Compound  Symmetry  System  Method  Work function [eV]
SnAuCu2  #59  (001) surface  r²SCAN  4.48
AlV4C4  #87  (001) surface  r²SCAN  4.15